Computed values

MnFePdNi3Pt2 in Amm2 by GGA-PBE (remark: doubtful) → energy of mixing from MnFePdNi5 and MnFePdPt5 in the Amm2 structure -34.02 meV/atom
FeMnNi₂PdPt₃ in Amm2, #38 by LAK (remark: doubtful: it includes the strain energy of another functional's geometry) → energy of mixing from MnFePdNi5 and MnFePdPt5 in the Amm2 structure -74.03 meV/atom